PET-MAD corrected by r2SCAN, by classical dynamics predicts that HfNaScSe<sub>4</sub> [No. 11] (element: Na, temperature: 600, vacancies: 2) has a log10 of the Na tracer diffusion coefficient (or its upper bound) at 600 K with 2% Na vacancies, from MD with a DFT-corrected potential of -4.89 cm²/s, a log₁₀ Na-ion conductivity (or upper bound) at 600 K with 2% Na vacancies from MD with a DFT-corrected potential of -0.51 S/cm and a Na diffusion activation energy E<sub>a</sub> (2% of Na sites vacant, MD with a DFT-corrected MLIP) of 0.13 eV.